DFT results

PbZnSSe (R3m), at 0.5 GPa by rev-vdW-DF2 → hole mass (harmonic mean over directions) 0.398 m_e
C6H16I2N2Pd (C2/c), at 4 GPa by rVV10 (remark: doubtful: the cell isn't fully relaxed) → hole mass (harmonic mean over directions) 1.588 m_e
C5FeO5 (C2/c), (100) biaxial strain, ε = +2.4% by rVV10 (remark: doubtful) → hole mass (harmonic mean over directions) 6.226 m_e
Mg4HgPbSe4Te2 (Cm), +3% biaxial strain in the (010) plane, other dimensions held by rSCAN → hole mass (harmonic mean over directions) 0.914 m_e
C6H8Cl2N2Pd (P2/c) by rMS-RPBEl → hole mass (harmonic mean over directions) 1.096 m_e
KAl2TaO6 (R-3) by BEEF-vdW (remark: doubtful) → hole mass (harmonic mean over directions) 2.546 m_e
C6H5N3OSe (P21), at 6 GPa by r²SCAN+D3(BJ) (remark: doubtful) → hole mass (harmonic mean over directions) 4.331 m_e
Ba2Lu2O5 (P4/mmm) by mBJ (remark: doubtful) → hole mass (harmonic mean over directions) 1.849 m_e